According to HSE, LaC8 (space group P6/mmm) has a ΔE_f of -0.1 eV per atom.

At the MACE-MPA-0+D3(BJ) (machine-learned potential) level, Sn₂PtS₂Se₄ (space group Cm) shows a ΔE_f of -0.4 eV per atom.

At the GGA-PBEsol level, ordered BaCaZn₀.₇₅Cd₀.₂₅ (space group Cm) shows a ΔE_f of -0.1 eV per atom.

According to GGA-PBEsol, La₂Ru₅Si₄ (space group Fmmm) has a ΔE_f of -0.8 eV per atom.